First-principles data

free-standing (001) slab of monoclinic (P21/c) ZrO2 with 6 cation layers, (2×1) slab cell, clean, 2 Al-for-Zr substitution and 1 V_O per 54 Å² surface unit cell, dopants at the slab centre by LDA on r²SCAN+rVV10 geometries (remark: not checked against measurements; the doped film is only metastable) -> Al incorporation energy with corundum as the source and monoclinic ZrO2 as the sink 1.294 eV per Al, doping-induced change in vacuum-level offset (absolute value) 0.00 eV